| crystal | space group | case | method | remark | result |
|---|---|---|---|---|---|
| monoclinic Zr2V2B3 | C2/m, no. 12 | - | N12 | - | N(E) within ~0.2 eV of E_F 0.682 states/eV per atom |
| FeB-type titanium monosilicide | - | shear strain of +6.75% between the [001] and [010] directions | TM | - | N(E) within ~0.2 eV of E_F 0.309 states/eV per atom |
| Hf3Zr2N4 | C2/m | +2.4% biaxial strain in the (001) plane | vdW-DF2 | - | N(E) within ~0.2 eV of E_F 0.439 states/eV per atom |
| tetragonal Ti4O5 | I4/m, no. 87 | +2% (100) biaxial strain | GFN1-xTB (tight binding) | - | N(E) within ~0.2 eV of E_F 2.150 states/eV per atom; strain energy E_s 1.711 meV per atom; average in-plane normal stress (+ tensile, − compressive) 1.468 GPa |
| cubic VIr | Pm-3m, no. 221 | - | r²SCAN | - | N(E) within ~0.2 eV of E_F 0.993 states/eV per atom; mean Fermi velocity ⟨v_F⟩ 3.751 10⁵ m/s; spin polarization ratio near the Fermi energy 83.90 %; highest spin magnetic moment among all atomic sites 1.490 μB |
| ZrTi3Ge2 | Fmm2 | +0.8% uniaxial strain along [100] | LDA | - | N(E) within ~0.2 eV of E_F 0.640 states/eV per atom |
| orthorhombic Pd5Cu | Cmmm, no. 65 | - | r²SCAN | - | N(E) within ~0.2 eV of E_F 1.279 states/eV per atom |
| Nb2AuC | P63/mmc | +2% biaxial strain in the (11-20) plane | vdW-DF2 | - | N(E) within ~0.2 eV of E_F 0.564 states/eV per atom |
| tetragonal WMoPd4 | P4/mmm, no. 123 | - | AM05 | - | N(E) within ~0.2 eV of E_F 0.761 states/eV per atom |
| tetragonal Ta4FeIr3 | I4/mmm, no. 139 | using the Hf4FeIr3 cell parameters | r²SCAN | - | N(E) within ~0.2 eV of E_F 0.927 states/eV per atom; spin polarization ratio near the Fermi energy -3.04 %; highest spin magnetic moment among all atomic sites 2.381 μB |
| orthorhombic PdNiPtSi2 | Pmc21, no. 26 | - | r2SCAN+SOC | - | N(E) within ~0.2 eV of E_F 0.142 states/eV per atom |
| Fe9Ge | C2/m | - | PBEsol | doubtful | N(E) within ~0.2 eV of E_F 0.818 states/eV per atom |
| orthorhombic HfZrMg4 | Immm, no. 71 | - | PBEsol | - | N(E) within ~0.2 eV of E_F 0.849 states/eV per atom |
| tetragonal PtNi4 | I4/m, no. 87 | +2.4% (001) biaxial strain | v2-sregTM | - | N(E) within ~0.2 eV of E_F 1.309 states/eV per atom; spin polarization ratio near the Fermi energy -73.28 %; highest spin magnetic moment among all atomic sites 0.711 μB |
| tetragonal HfRu5Si4 | P4/mmm, no. 123 | - | LDA | - | N(E) within ~0.2 eV of E_F 0.277 states/eV per atom |
| BaAg2Ge3 | P6/mmm | - | r²SCAN | - | N(E) within ~0.2 eV of E_F 0.421 states/eV per atom |